Computed values

formula  symmetry  functional  result
FeCoAlGe  F-43m  r2SCAN  real part ε_1 of the complex permittivity for 633 nm light 0.51; imaginary dielectric function ε_2(633 nm) 21
PdSn6Bi2  P-62m  r2SCAN+rVV10  Pd 4d projected DOS at the Fermi level (states/eV per Pd atom) 0.18; Sn 5s projected DOS at the Fermi level (states/eV per Sn atom) 0.085; Sn 5p projected DOS at the Fermi level (states/eV per Sn atom) 0.30; Bi 6s projected DOS at the Fermi level (states/eV per Bi atom) 0.057; Bi 6p projected DOS at the Fermi level (states/eV per Bi atom) 0.45
SrRh2Sb2  P4/nmm  r2SCAN  ħω_p 3.87 eV; root-mean-square Fermi velocity 5.05 ×10⁵ m/s; ρ_0 × λ 17.5 ×10⁻¹⁶ Ω m²; smallest principal plasma frequency 2.26 eV; highest plasma frequency ω_p in any direction 4.47 eV; product of bulk resistivity and mean free path (ρ_0λ) along the optimal axis 12.9 ×10⁻¹⁶ Ω m²
Ca2Mg3Au2  C2/m  r2SCAN  ΔE_f -0.58 eV/atom
Co4Ni15Ge  P4/mmm  r2SCAN  magnetic moment per atom 0.89 μB/atom
RbPb2PuCl8  Pmmm  r2SCAN+rVV10  local magnetic moment on Pu 4.78 Bohr magnetons
Ag8Zn4Bi  I4/mmm  r2SCAN  resistivity–mean free path product along the worst axis 16.6 ×10⁻¹⁶ Ω m²
TlPaWO6  Imma  r2SCAN  mean Bader effective charge Q_B of Tl 0.85 e; mean Bader effective charge Q_B of Pa 3.02 e; mean Bader effective charge Q_B of W 3.21 e; mean Bader effective charge Q_B of O -1.18 e